DFT results

| crystal | symmetry | case | theory | remark | result |
|---|---|---|---|---|---|
| ordered Ca₂Co₂Si₀.₅Ge₀.₅N | C2/m | - | mBEEF | - | DOS near EF (about ±0.4 eV) 0.492 states/eV per atom |
| ordered Ga₀.₅Al₀.₅As | Pm | neutral arsenic self-interstitial (Asᵢ), 48-atom host supercell | M05 | doubtful | computed largest Eg near the Fermi energy 1.641 eV; computed occupied-unoccupied gap 1.641 eV |
| KScRu2O6 | Imm2 | (100) surface, 8.4 Å film | HSE06 | - | ionization potential (IP) 5.13 eV |
| V₂BaF₁₂ | P1 | 2D slab, 2-layer-thick film | HISS | - | computed smallest direct gap 5.814 eV |
| Ti5Ta5W2 | C2/m | Nb substituting for Ta (site 1 of 3), 1 in 15 | r2SCAN | - | DOS near EF (about ±0.4 eV) 1.271 states/eV per atom |
| Pd4NiIn5 | P4/mmm | (110) surface, 4.5 Å film | LDA | doubtful: it includes the strain energy of another functional's geometry | surface energy γ 1.23 J/m^2 |
| In₄Cu₃Ni₅ | P2/m | neutral copper vacancy (VCu) (next to 4 In and 8 Ni), 24-atom host supercell | LDA | - | DOS near EF (about ±0.4 eV) 0.541 states/eV per atom |
| AlIr₃YB | P6₃/mmc | - | rSCAN | doubtful: it includes the strain energy of another functional's geometry | ΔH_mix relative to YIr₃B₂ (P6/mmm) and YIr₃Al₂ (P6/mmm) 182.4 meV/atom |
| CuRh (101) surface | I4₁/amd | thickness t = 9.9 Å | mBEEF | - | work function φ 4.85 eV |
| Al₅Ni₃PtIr | P4mm | - | PBEsol | - | DOS near EF (about ±0.2 eV) 0.341 states/eV per atom; shear modulus (VRH average) 76.85 GPa; polycrystalline Young's modulus (Hill) 203.5 GPa; elastic modulus C11 265.6 GPa; elastic modulus C12 141.0 GPa; elastic modulus C13 173.2 GPa |
| Mg2FeCu7In2 | Pm | far pair | N12 | doubtful: it includes the strain energy of another functional's geometry | E_int of the pair (< 0 for attraction) 0.126 eV |
| AgHg2GaS2Se2 | Cm | - | PBEsol | - | shear modulus (VRH average) 15.36 GPa; polycrystalline Young's modulus (Hill) 41.68 GPa; Poisson's ratio (Voigt–Reuss–Hill average) 0.357; polycrystalline longitudinal sound velocity 3.201 km s⁻¹; aggregate shear-wave velocity VS 1.509 km s⁻¹; ΘD (elastic) 173.7 K |